Task: estimate the DFT-PBE result for the (010) surface of HfZrO4 (Cmmm) (10.4 Å film).
Answer: mean nearest-neighbour (NN) spacing 2.037 angstrom, z_max − z_min of the slab's atomic positions 9.528 angstrom and shortest interatomic distance 1.987 angstrom

Task: estimate the DFT-PBE result for orthorhombic WMo2(010) (Fmmm, #69) (11.2 Å film).
Answer: mean nearest-neighbour (NN) spacing 2.681 angstrom, z_max − z_min of the slab's atomic positions 8.806 angstrom and shortest interatomic distance 2.662 angstrom

Q: What does DFT-PBEsol give for the (10-10) facet of rhombohedral CoAl (cobalt monoaluminide) (R-3m, #166) (4.6 Å film)?
A: The mean nearest-neighbour (NN) spacing is 2.362 angstrom, the z_max − z_min of the slab's atomic positions is 3.826 angstrom and the shortest interatomic distance is 2.329 angstrom.

Q: What does DFT (LDA) give for the (100) surface of tetragonal SrTiO3 (I4/mcm) (10.9 Å film)?
A: The mean nearest-neighbour (NN) spacing is 1.970 angstrom, the z_max − z_min of the slab's atomic positions is 10.13 angstrom and the shortest interatomic distance is 1.746 angstrom.

Q: What does DFT-r2SCAN give for the (110) surface of L10 PdPt (P4/mmm) (9.7 Å film)?
A: The mean nearest-neighbour (NN) spacing is 2.730 angstrom, the z_max − z_min of the slab's atomic positions is 7.919 angstrom and the shortest interatomic distance is 2.700 angstrom.

Task: estimate the DFT-PBEsol result for orthorhombic Sc2InN3(001) (Immm, #71) (9.6 Å film).
Answer: mean nearest-neighbour (NN) spacing 2.140 angstrom, z_max − z_min of the slab's atomic positions 8.053 angstrom and shortest interatomic distance 2.110 angstrom

Q: What does DFT-PBE give for beta1-NiZn(110) (5.8 Å film)?
A: The mean nearest-neighbour (NN) spacing is 2.476 angstrom, the z_max − z_min of the slab's atomic positions is 4.006 angstrom and the shortest interatomic distance is 2.419 angstrom.

Q: What does DFT-PBE give for the (110) surface of Fe3Si (Fm-3m) (7.9 Å film)?
A: The mean nearest-neighbour (NN) spacing is 2.422 angstrom, the z_max − z_min of the slab's atomic positions is 6.073 angstrom and the shortest interatomic distance is 2.411 angstrom.

Task: estimate the DFT-PBE result for monoclinic Sn5Sb(010) (Cm, #8) (12.1 Å film).
Answer: mean nearest-neighbour (NN) spacing 3.044 angstrom, z_max − z_min of the slab's atomic positions 10.14 angstrom and shortest interatomic distance 3.008 angstrom

Task: estimate the DFT-PBEsol result for the (110) surface of Mg3ZnO4 (P4/mmm) (4.2 Å film).
Answer: mean nearest-neighbour (NN) spacing 2.100 angstrom, z_max − z_min of the slab's atomic positions 2.270 angstrom and shortest interatomic distance 2.096 angstrom

Q: What does DFT-PBE give for the (101) surface of Zr4CuHg (P4/mmm) (6.2 Å film)?
A: The mean nearest-neighbour (NN) spacing is 2.905 angstrom, the z_max − z_min of the slab's atomic positions is 5.334 angstrom and the shortest interatomic distance is 2.784 angstrom.

Q: What does DFT-PBEsol give for cubic YCu(110) (Pm-3m, #221) (9.7 Å film)?
A: The mean nearest-neighbour (NN) spacing is 2.801 angstrom, the z_max − z_min of the slab's atomic positions is 7.418 angstrom and the shortest interatomic distance is 2.782 angstrom.

Q: What does DFT-PBE give for the (001) surface of BiAlO3 (C2/m) (13.5 Å film)?
A: The mean nearest-neighbour (NN) spacing is 1.989 angstrom, the z_max − z_min of the slab's atomic positions is 11.04 angstrom and the shortest interatomic distance is 1.883 angstrom.

Task: estimate the PBE+D3(BJ) result for an ultrathin sheet of monoclinic As2SSe2 (Cm, #8) (1 layer).
Answer: mean nearest-neighbour (NN) spacing 2.443 angstrom, separation of the outermost nuclei along the surface normal 5.883 angstrom, unit-cell edge length a 3.690 angstrom and unit-cell parameter b 9.169 angstrom

Q: What does DFT-PBEsol give for the (110) surface of RuNiAl2 (P4/mmm) (10.5 Å film)?
A: The mean nearest-neighbour (NN) spacing is 2.489 angstrom, the z_max − z_min of the slab's atomic positions is 8.428 angstrom and the shortest interatomic distance is 2.418 angstrom.

Q: What does DFT-PBE give for rhombohedral InGaNAs(11-20) (R3m, #160) (3.7 Å film)?
A: The mean nearest-neighbour (NN) spacing is 2.111 angstrom, the z_max − z_min of the slab's atomic positions is 3.011 angstrom and the shortest interatomic distance is 1.881 angstrom.